Calculated properties

| Formula | Case | Method | Smallest bond length between Si of the adsorbate and Co of the surface [angstrom] | Shortest silicon-silicon bond from adsorbate to surface [angstrom] | Smallest bond length between H of the adsorbate and Co of the surface [angstrom] | Largest Si-H bond length inside the adsorbate [angstrom] |
|---|---|---|---|---|---|---|
| adsorbed SiH3 on iPr-amd-precovered (1.3 nm⁻²) Co/Si-terminated CoSi(100) | 1.56 nm² cell, iPr-amd: N,N'-diisopropylacetamidinate | rev-vdW-DF2 | 2.28 | 2.76 | 1.58 | 1.75 |